[r2SCAN+rVV10 with HSE06 band edges] In2Se3-oct/MoS2 van der Waals heterostructure (remark: this method failed a lab check: barrier for holes): hole barrier from the lower sheet into the upper = 0.567 eV
[r2SCAN+rVV10 with HSE06 band edges] ZrSeS/BiOI van der Waals heterostructure (remark: this method failed a lab check: barrier for holes): hole barrier from the lower sheet into the upper = -0.531 eV
[r2SCAN+rVV10 with HSE06 band edges] MoSi2N4/HgI2 van der Waals heterostructure (remark: this method failed a lab check: barrier for holes): hole barrier from the lower sheet into the upper = -0.512 eV
[r2SCAN+rVV10 with HSE06 band edges] PdSe2 on WSSe (remark: this method failed a lab check: barrier for holes): hole barrier from the lower sheet into the upper = 0.706 eV
[r2SCAN+rVV10 with HSE06 band edges] ScOBr/GeI2 van der Waals heterostructure (remark: this method failed a lab check: barrier for holes): hole barrier from the lower sheet into the upper = 1.87 eV
[r2SCAN+rVV10 with HSE06 band edges] YOI/Cu2WS4 van der Waals heterostructure (remark: this method failed a lab check: barrier for holes): hole barrier from the lower sheet into the upper = 0.497 eV
[r2SCAN+rVV10 with HSE06 band edges] MoSSe/In2Se3-oct van der Waals heterostructure (remark: this method failed a lab check: barrier for holes): hole barrier from the lower sheet into the upper = -1.09 eV
[r2SCAN+rVV10 with HSE06 band edges] MgCl2/CdPSe3 van der Waals heterostructure (remark: this method failed a lab check: barrier for holes): hole barrier from the lower sheet into the upper = 3.00 eV
[r2SCAN+rVV10 with HSE06 band edges] PbBi2Te4/PtSTe van der Waals heterostructure (remark: unreliable, as it has next to no gap; this method failed a lab check: barrier for holes): hole barrier from the lower sheet into the upper = 0.522 eV
[r2SCAN+rVV10 with HSE06 band edges] Mg(OH)2/SnS van der Waals heterostructure (remark: this method failed a lab check: barrier for holes): hole barrier from the lower sheet into the upper = 0.731 eV
[r2SCAN+rVV10 with HSE06 band edges] Mo0.5W0.5S2/PtSeS van der Waals heterostructure (remark: this method failed a lab check: barrier for holes): hole barrier from the lower sheet into the upper = -0.654 eV
[r2SCAN+rVV10 with HSE06 band edges] MgAl2S4 on MoSe2 (remark: this method failed a lab check: barrier for holes): hole barrier from the lower sheet into the upper = 0.333 eV
[r2SCAN+rVV10 with HSE06 band edges] MgCl2 on Bi2Te3 (remark: this method failed a lab check: barrier for holes): hole barrier from the lower sheet into the upper = 3.58 eV
[r2SCAN+rVV10 with HSE06 band edges] SnSe on PtTeS (remark: unreliable, as it has next to no gap; this method failed a lab check: barrier for holes): hole barrier from the lower sheet into the upper = -0.974 eV
[r2SCAN+rVV10 with HSE06 band edges] MoSi2N4/PbI2 van der Waals heterostructure (remark: this method failed a lab check: barrier for holes): hole barrier from the lower sheet into the upper = -0.820 eV
[r2SCAN+rVV10 with HSE06 band edges] BiOCl on CdPSe3 (remark: this method failed a lab check: barrier for holes): hole barrier from the lower sheet into the upper = 1.97 eV
[r2SCAN+rVV10 with HSE06 band edges] LaOI on MoSTe (remark: this method failed a lab check: barrier for holes): hole barrier from the lower sheet into the upper = 2.25 eV
[r2SCAN+rVV10 with HSE06 band edges] InOBr/SiH van der Waals heterostructure (remark: this method failed a lab check: barrier for holes): hole barrier from the lower sheet into the upper = 2.41 eV
[r2SCAN+rVV10 with HSE06 band edges] SnO/HfS3 van der Waals heterostructure (remark: this method failed a lab check: barrier for holes): hole barrier from the lower sheet into the upper = -0.425 eV
[r2SCAN+rVV10 with HSE06 band edges] MgAl2S4/MgAl2Se4 van der Waals heterostructure (remark: this method failed a lab check: barrier for holes): hole barrier from the lower sheet into the upper = 0.574 eV
[r2SCAN+rVV10 with HSE06 band edges] HfNI/In2Se3-tet van der Waals heterostructure (remark: this method failed a lab check: barrier for holes): hole barrier from the lower sheet into the upper = -0.248 eV
[r2SCAN+rVV10 with HSE06 band edges] WSSe on MoTeS (remark: this method failed a lab check: barrier for holes): hole barrier from the lower sheet into the upper = -0.951 eV
[r2SCAN+rVV10 with HSE06 band edges] WSe2/HfNCl van der Waals heterostructure (remark: this method failed a lab check: barrier for holes): hole barrier from the lower sheet into the upper = -2.24 eV
[r2SCAN+rVV10 with HSE06 band edges] MoSi2N4/WSi2N4 van der Waals heterostructure (remark: this method failed a lab check: barrier for holes): hole barrier from the lower sheet into the upper = 0.294 eV